Computed values

With OFR2, we obtain for trigonal C4 Si1 Ta2 W1 (P3m1) (+0.8% biaxial strain in the (0001) plane) a DOS within ~0.2 eV of EF of 0.497 states/eV per atom, a strain energy of 1.473 meV atom⁻¹ and an average in-plane stress (tensile positive) of 2.416 GPa.
Calculations on marcasite-type IrN2 with DFT (r2SCAN) yield a DOS within ~0.2 eV of EF of 0.359 states/eV per atom.
Calculations on tetragonal Au1 Mg1 P1 (P4/nmm) with TM yield a DOS within ~0.2 eV of EF of 0.085 states/eV per atom.
Calculations on hexagonal Ag2 Au3 In1 (P-6m2) with DFT (PBEsol) yield a DOS within ~0.2 eV of EF of 0.280 states/eV per atom.
Calculations on orthorhombic Al2 As2 N3 P1 (Pmm2) with hybrid DFT (HSE06) yield a DOS within ~0.2 eV of EF of 0.017 states/eV per atom.
With TM, we obtain for orthorhombic La1 Sc1 Si2 (Amm2) a DOS within ~0.2 eV of EF of 0.760 states/eV per atom and a mean magnitude of the group velocity on the Fermi surface of 2.653 10⁵ m/s.
With DFT (r2SCAN), we obtain for orthorhombic ordered Sn0.2Si0.8 (Imma) a DOS within ~0.2 eV of EF of 0.091 states/eV per atom, a shear modulus (VRH average) of 50.19 GPa, a Young's modulus E in the Hill approximation of 125.0 GPa, a νH of 0.246, an empirically predicted hardness HV of 7.579 GPa and a polycrystalline longitudinal sound velocity of 6.623 km s⁻¹.
Calculations on orthorhombic Co1 Mn1 (Pmma) (at 2 GPa) with DFT (PBEsol) yield a DOS within ~0.2 eV of EF of 0.962 states/eV per atom and a mean magnitude of the group velocity on the Fermi surface of 2.829 10⁵ m/s.